Calculated properties

| Formula | Symmetry | System | Method | Remark | Result |
|---|---|---|---|---|---|
| Sr2NiPoO6 | C2/m | neutral O vacancy (5-fold site), 30-atom cell | r2SCAN meta-GGA | doubtful: a label or description may not fit the structure that was computed | mean outward displacement of first-shell atoms from the defect site -0.174 Å |
| orthorhombic Al$_7$P$_3$As$_3$Sb | Imm2 | $\mathrm{Va_{As}}^{×}$ (site 3 of 3), 28-atom cell | r2SCAN meta-GGA | - | mean outward displacement of first-shell atoms from the defect site -0.159 Å; maximum change in position of a host atom 0.839 Å |
| rhombohedral Sr$_3$Cr$_2$O$_8$ | R$\bar{3}$m | $\mathrm{Va_{O}}^{×}$ (5-fold site), 26-atom cell | r2SCAN meta-GGA | - | mean outward displacement of first-shell atoms from the defect site 0.889 Å; maximum change in position of a host atom 0.889 Å |
| orthorhombic FeCo$_2$Al$_8$ | Immm | $\mathrm{Va_{Al}}^{×}$ (11-fold site), 33-atom cell | r2SCAN meta-GGA | not the ground state | mean outward displacement of first-shell atoms from the defect site -0.149 Å; maximum change in position of a host atom 1.240 Å |
| orthorhombic Cd$_2$SiO$_4$ | Fddd | $\mathrm{Cd_{Si}}^{×}$, 28-atom cell | r2SCAN meta-GGA | - | mean outward displacement of first-shell atoms from the defect site 0.397 Å; maximum change in position of a host atom 0.452 Å |
| WPd12In3 | P4/mmm | neutral Pd vacancy (site 4 of 5), 32-atom cell | r2SCAN meta-GGA | - | mean outward displacement of first-shell atoms from the defect site -0.054 Å; maximum change in position of a host atom 0.201 Å |
| hexagonal Mg$_2$TaAlB$_8$ | P6/mmm | $\mathrm{Al_{Ta}}^{×}$, 48-atom cell | r2SCAN meta-GGA | - | mean outward displacement of first-shell atoms from the defect site -0.029 Å; maximum change in position of a host atom 0.039 Å |
| monoclinic In$_5$Sn$_2$Bi$_4$ | P2/m | $\mathrm{Bi_{In}}^{×}$ (site 2 of 3), 33-atom cell | GGA-PBEsol | - | mean outward displacement of first-shell atoms from the defect site 0.036 Å; maximum change in position of a host atom 0.238 Å |
| rhombohedral V$_3$Fe$_3$Al$_2$ | R3m | neutral vanadium-on-aluminum antisite (next to 7 Fe and 7 V), 32-atom cell | r2SCAN meta-GGA | doubtful: a label or description may not fit the structure that was computed | mean outward displacement of first-shell atoms from the defect site -0.013 Å |
| rhombohedral PtBi$_2$Se | R$\bar{3}$m | $\mathrm{Va_{Se}}^{×}$, 28-atom cell | r2SCAN meta-GGA | - | mean outward displacement of first-shell atoms from the defect site 0.056 Å; maximum change in position of a host atom 0.082 Å |
| trigonal Hf$_3$Ti$_2$Se$_9$Te | P3m1 | $\mathrm{Te_{Ti}}^{×}$ (next to 6 Se), 45-atom cell | r2SCAN+D3(BJ) | - | mean outward displacement of first-shell atoms from the defect site 0.148 Å; maximum change in position of a host atom 0.153 Å |
| TaW2MoS8 | P1 | neutral S-on-W antisite (site 1 of 2), 24-atom cell | r2SCAN+D3(BJ) | - | mean outward displacement of first-shell atoms from the defect site 0.069 Å; maximum change in position of a host atom 0.149 Å |
| rhombohedral Mn$_3$WO$_6$ | R$\bar{3}$ | $\mathrm{Mn_{W}}^{×}$ (site 1 of 2), 40-atom cell | r2SCAN meta-GGA | not the ground state | mean outward displacement of first-shell atoms from the defect site 0.022 Å; maximum change in position of a host atom 0.129 Å |
| LuPb2SbO6 | C2/m | neutral Lu-on-Pb antisite, 30-atom cell | r2SCAN meta-GGA | - | mean outward displacement of first-shell atoms from the defect site -0.364 Å; maximum change in position of a host atom 0.500 Å |
| β-InSe | P63/mmc | neutral Se vacancy, 32-atom cell | r2SCAN+D3(BJ) | - | mean outward displacement of first-shell atoms from the defect site -0.249 Å; maximum change in position of a host atom 0.253 Å |
| orthorhombic K$_2$NaInSb$_2$ | Cmce | $\mathrm{Va_{Sb}}^{×}$ (4-fold site), 24-atom cell | r2SCAN meta-GGA | - | mean outward displacement of first-shell atoms from the defect site -0.112 Å; maximum change in position of a host atom 0.182 Å |
| rhombohedral MgGa$_2$SnO$_6$ | R3 | $\mathrm{Va_{Mg}}^{×}$, 40-atom cell | r2SCAN meta-GGA | - | mean outward displacement of first-shell atoms from the defect site 0.123 Å; maximum change in position of a host atom 0.257 Å |
| Ge9Si7 | R3m | neutral Ge vacancy (site 5 of 9), 48-atom cell | r2SCAN meta-GGA | - | mean outward displacement of first-shell atoms from the defect site -0.336 Å; maximum change in position of a host atom 0.421 Å |
| trigonal Ba$_3$ScFe$_2$O$_9$ | P$\bar{3}$m1 | $\mathrm{Sc_{Ba}}^{×}$ (site 2 of 2), 30-atom cell | r2SCAN meta-GGA | - | mean outward displacement of first-shell atoms from the defect site -0.015 Å; maximum change in position of a host atom 0.698 Å |
| tetragonal Rb$_2$FeF$_5$ | P4/mmm | $\mathrm{Va_{F}}^{×}$ (2-fold site), 32-atom cell | r2SCAN meta-GGA | not the ground state | mean outward displacement of first-shell atoms from the defect site 0.011 Å; maximum change in position of a host atom 0.239 Å |
| Ga3BNAs3 | P1 | neutral Ga-on-As antisite (next to 4 Ga), 32-atom cell | r2SCAN meta-GGA | - | mean outward displacement of first-shell atoms from the defect site -0.001 Å; maximum change in position of a host atom 0.152 Å |
| hexagonal perovskite Ba$_3$LaRu$_2$O$_9$ | - | $\mathrm{Va_{Ru}}^{×}$, 30-atom cell | r2SCAN meta-GGA | - | mean outward displacement of first-shell atoms from the defect site 0.093 Å; maximum change in position of a host atom 0.595 Å |
| SnGeSe2 | Cm | neutral Se vacancy (site 3 of 8), 48-atom cell | r2SCAN meta-GGA | doubtful: the cells may differ in a second way, such as a distortion that only some of them made, so their differences needn't come from the stated change | mean outward displacement of first-shell atoms from the defect site -0.142 Å; maximum change in position of a host atom 0.548 Å |
| rhombohedral Mg$_2$IrAl$_3$ | R$\bar{3}$m | $\mathrm{Mg_{Al}}^{×}$, 24-atom cell | r2SCAN meta-GGA | - | mean outward displacement of first-shell atoms from the defect site 0.034 Å; maximum change in position of a host atom 0.091 Å |
| monoclinic BaMg$_7$Al$_5$ | Cm | $\mathrm{Va_{Mg}}^{×}$ (next to 6 Al, 1 Ba and 7 Mg), 26-atom cell | r2SCAN meta-GGA | - | mean outward displacement of first-shell atoms from the defect site -0.008 Å; maximum change in position of a host atom 0.179 Å |
| tetragonal LaZn$_3$Si | I4mm | $\mathrm{La_{Zn}}^{×}$ (4-fold site), 25-atom cell | r2SCAN meta-GGA | - | mean outward displacement of first-shell atoms from the defect site 0.239 Å; maximum change in position of a host atom 0.501 Å |
| monoclinic Mg$_6$Pt$_5$Au | P2/m | $\mathrm{Au_{Mg}}^{×}$ (next to 2 Au, 4 Mg and 6 Pt), 24-atom cell | r2SCAN meta-GGA | - | mean outward displacement of first-shell atoms from the defect site 0.018 Å; maximum change in position of a host atom 0.089 Å |
| rhombohedral Ti$_2$RhC | R$\bar{3}$m | $\mathrm{Va_{C}}^{×}$, 28-atom cell | r2SCAN meta-GGA | - | mean outward displacement of first-shell atoms from the defect site 0.094 Å; maximum change in position of a host atom 0.096 Å |
| monoclinic TaW$_2$S$_6$ | Cm | $\mathrm{Va_{S}}^{×}$ (site 2 of 6), 27-atom cell | r2SCAN+D3(BJ) | - | mean outward displacement of first-shell atoms from the defect site -0.037 Å; maximum change in position of a host atom 0.104 Å |
| monoclinic In$_5$AlP$_5$As | Pm | $\mathrm{Va_{In}}^{×}$ (site 1 of 5), 24-atom cell | r2SCAN meta-GGA | - | mean outward displacement of first-shell atoms from the defect site -0.688 Å; maximum change in position of a host atom 2.340 Å |
| tetragonal LaIr$_2$GeSi | I4mm | $\mathrm{Va_{Ge}}^{×}$, 25-atom cell | r2SCAN meta-GGA | - | mean outward displacement of first-shell atoms from the defect site 0.030 Å; maximum change in position of a host atom 0.098 Å |
| monoclinic NaSO$_2$Br | P2$_1$/m | $\mathrm{Va_{Na}}^{×}$, 30-atom cell | GGA-PBEsol | - | mean outward displacement of first-shell atoms from the defect site 0.089 Å; maximum change in position of a host atom 0.236 Å |